First-principles data

With r2SCAN+rVV10, we obtain for carbon substituting for arsenic (C_As) in monoclinic As₂Se₃ (arsenic triselenide) (space group C2/m) (Wyckoff position 4i, 3-fold coordinated by Se, average bond length 2.47 Å) a shortest C–Se bond length, q = +1 of 1.86 Å, an off-centre displacement of the C atom at charge +1 of 0.88 Å, a shortest C–Se bond length, q = -1 of 1.84 Å and an off-centre displacement of the C atom at charge -1 of 1.29 Å.
Calculations on a carbon interstitial (Cᵢ) in orthorhombic germanium selenide with r2SCAN+rVV10 yield a shortest C–Se bond length, q = +2 of 1.94 Å, a shortest C–Se bond length, q = +1 of 1.94 Å, a shortest C–Se bond length, q = 0 of 1.94 Å, a shortest C–Se bond length, q = -1 of 1.91 Å and a shortest C–Se bond length, q = -2 of 1.93 Å.